Simulation summary

| compound | symmetry | theory | result |
|---|---|---|---|
| C₁₈H₁₈Cl₂N₂ | P2₁/c | r²SCAN+rVV10 | mean atomic volume 10 Å^3/atom |
| C3H9SBr | P21/m | r²SCAN+rVV10 | theoretical band-gap energy 4.6 eV |